ωB97X-D3(BJ) predicts that the product complex of the gas-phase protolysis Ru(MeCp)2 + HI → Ru(MeCp)I + MeCpH (singlet; MeCpH: 1-methylcyclopentadiene) has a d(Ru–C) for the bond broken by the reaction of 2.12 angstrom, a Mayer bond index of the Ru-C bond that the reaction cleaves of 2.31, a d(H–I) for the bond broken by the reaction of 2.69 angstrom, a Mayer bond index of the H-I bond that the reaction cleaves of 0.00, a separation of the ruthenium and iodine atoms between which the reaction forms a bond of 2.70 angstrom and a Mayer bond order for the ruthenium–iodine bond established in the course of the reaction of 0.78.
ωB97X-D3(BJ) gives the transition state of the gas-phase reaction Ru(cyclo[CHCHCHCHN])(EtCp) + Si(NH2)4 → Ru(cyclo[CHCHCHCHN])(NHSi(NH2)3) + EtCpH (singlet path; second reactant: a molecular model of an amino group; surface modeled: silicon nitride; EtCpH: 1-ethylcyclopentadiene) (remark: another of the model's groups binds in the highest saddle, which may lie too low) a breaking Ru–C bond length of 2.40 angstrom, a Mayer bond index of the breaking Ru···C bond of 0.84, a breaking H–N bond length of 1.39 angstrom, a Mayer bond index of the breaking H···N bond of 0.30, a d(Ru–N) of the forming bond of 2.12 angstrom and a Mayer bond order of the developing ruthenium–nitrogen bond of 0.54.